DFT results

rev-vdW-DF2 on r2SCAN+rVV10 geometries run on amorphous sp² network of BN, one N2 molecule, lowest-energy site in one cell, centered 3.23 Å from the nearest atom of the pristine glass, shortest contact N–B 3.07 Å (remark: not checked against measurements; the glass is a bond-switching model; for the intact gas, which may also react with the glass) finished: incorporation energy relative to the isolated gas species (negative if bound) = -0.38 eV
rev-vdW-DF2 on r2SCAN+rVV10 geometries run on SiO2 (amorphous), one CH4 molecule, lowest-energy site in one cell, centered 3.24 Å from the nearest atom of the pristine glass, shortest contact H–O 2.65 Å (remark: not checked against measurements; a learned potential made the glass) finished: incorporation energy relative to the isolated gas species (negative if bound) = -0.29 eV
RPBE on r2SCAN geometries run on trigonal W2C [P-31m, #162], substitutional Al impurity at the C site, lowest-energy inequivalent site (remark: not checked against measurements) finished: defect formation energy of dissolved Al, carbon chemical potential from diamond, Al from its bulk = 4.47 eV
r²SCAN run on tetragonal Ti2N [P4_2/mnm, #136], substitutional Pt impurity at the N site, Δμi ≤ 0 and vacancy E_f ≥ 0 as the only bounds on the rich limits, no limits from other compounds (remark: not checked against measurements) finished: dissolution energy of Pt from bulk Pt (Ti-rich) = 2.25 eV, dissolution energy of Pt from bulk Pt (N-rich) = 6.65 eV
RPBE on rescaled r2SCAN geometries run on orthorhombic TiSi2 [Fddd, #70], Cl trapped at a vacancy of Ti, Cl coordinated by 4 Ti and 6 Si, one Si displaced from its site onto the Ti sublattice, vacancy formation energy included, Cl referenced to Cl2 gas and removed Ti to elemental Ti (remark: not checked against measurements) finished: solution energy without ZPE correction = 5.02 eV, ZPE-corrected solution energy (ZPE from r2SCAN) = 5.05 eV
r2SCAN+rVV10 run on non-crystalline silicon oxycarbide containing 9 atom % C but no H (simulation cell Si42C10O64), one CO molecule, lowest-energy site in one cell, centered 3.15 Å from the nearest atom of the pristine glass, shortest contact C–O 2.96 Å (remark: not checked against measurements; the glass is a bond-switching model; for the intact gas, which may also react with the glass) finished: incorporation energy relative to the isolated gas species (negative if bound) = -0.32 eV, zero-point energy (ZPE) contribution to the energy of solution = 0.03 eV
PBE0-D3(BJ) on r2SCAN+rVV10 geometries run on fluorinated silicate glass (SiOF) containing 7 at.% F (Si36F8O68 cell), one H2 molecule, lowest-energy site in one cell, centered 3.13 Å from the nearest atom of the pristine glass, shortest contact H–O 2.97 Å (remark: not checked against measurements; the glass is a bond-switching model) finished: incorporation energy relative to the isolated gas species (negative if bound) = -0.14 eV
PBEsol on r2SCAN geometries run on Ti5Si3 [P63/mcm], Pt on Si's site, rich limits set by the pure elements or spontaneous vacancies, ignoring other compounds (remark: not checked against measurements; a lower electronic state may exist) finished: dissolution energy of Pt from bulk Pt (Ti-rich) = -1.58 eV, dissolution energy of Pt from bulk Pt (Si-rich) = 0.65 eV
PBEsol on rescaled r2SCAN geometries run on cubic NbC [Fm-3m, #225], H trapped at a vacancy of Nb, hydrogen absorbed from gaseous H2 at a site bordered by 1 C, counting the cost of creating the vacancy by moving one Nb to its elemental phase (remark: not checked against measurements; the defect's cell may have distorted, which slightly raises its energy) finished: solution energy without ZPE correction = 5.01 eV, ZPE-corrected solution energy (ZPE from r2SCAN) = 5.13 eV
RPBE on rescaled r2SCAN geometries run on cubic TiN [Fm-3m, #225], I trapped at a vacancy of Ti, I coordination: 6 N + 4 Ti, vacancy E_f included, I ref.: HI with H2 evolved, Ti ref.: pure element (remark: not checked against measurements) finished: solution energy without ZPE correction = 12.63 eV, ZPE-corrected solution energy (ZPE from r2SCAN) = 12.66 eV
r2SCAN+rVV10 run on hydrogenated amorphous silicon carbide (a-SiC:H, 42 at.% H, Si40C44H60 cell), one HCl molecule, lowest-energy site in one cell, centered 2.93 Å from the nearest atom of the pristine glass, shortest H–H contact 1.77 Å (remark: not checked against measurements; the glass is a bond-switching model; for the intact gas, which may also react with the glass) finished: incorporation energy relative to the isolated gas species (negative if bound) = -0.53 eV, zero-point energy (ZPE) contribution to the energy of solution = 0.03 eV
r2SCAN+rVV10 on r2SCAN geometries run on an extra Li atom in amorphous Al2SiO5, charge 0, mean over cells' lowest sites (remark: not checked against measurements; a learned potential made the glass; charge or spin leaves the guest in some cells) finished: formation energy in the Li-rich limit (bulk Li reference) = -0.62 eV, insertion energy relative to an isolated Li atom = -2.24 eV
r²SCAN run on an extra Cd atom in amorphous Al2O3, charge +2, Fermi level at mid-gap, mean over cells' lowest sites (remark: not checked against measurements; a learned potential made the glass) finished: formation energy in the Cd-rich limit (bulk Cd reference) = 1.29 eV, insertion energy relative to an isolated Cd atom = 0.22 eV
r2SCAN+rVV10 run on porous organosilicate glass (SiCOH) with a CH3:Si ratio of 2:3 (Si27C18O45H54 model), one Xe atom, lowest-energy site in one cell, centered 2.95 Å from the nearest atom of the pristine glass, shortest contact Xe–H 3.23 Å (remark: not checked against measurements; the glass is a bond-switching model) finished: incorporation energy relative to the isolated gas species (negative if bound) = -0.30 eV, zero-point energy (ZPE) contribution to the energy of solution = 0.01 eV
r²SCAN run on cubic Rh [Fm-3m, #225], F interstitial, ground-state configuration, F adjacent to 4 Rh, F2 gas as the F reservoir (remark: not checked against measurements) finished: solution energy without ZPE correction = 2.36 eV, ZPE-corrected solution energy = 2.41 eV
r2SCAN+rVV10 run on OSG (SiCOH) with one methyl group per Si atom (modeled as Si22C22O33H66), one CO molecule, lowest-energy site in one cell, centered 1 Å from the nearest atom of the pristine glass, shortest contact O–H 2.65 Å (remark: not checked against measurements; the glass is a bond-switching model) finished: incorporation energy relative to the isolated gas species (negative if bound) = -0.26 eV, zero-point energy (ZPE) contribution to the energy of solution = 0.03 eV